Computed values

formula & space group & method & result \\
\hline
CuZnS$_{2}$ & C2/m & PBE & electronic density of states near the Fermi level (within about 0.2 eV) 0.330 states/eV per atom; average Fermi velocity 5.731 10⁵ m/s \\
Mg$_{2}$CdZnTe$_{4}$ & R3m & PBE & D$_{calc}$ 4.545 g/cm3; average nearest-neighbour interatomic distance 2.773 Å; unit-cell edge length a 4.559 Å; cell parameter along the c axis 44.87 Å; mean bond length between the Cd site and its 4 nearest neighbours 2.842 Å \\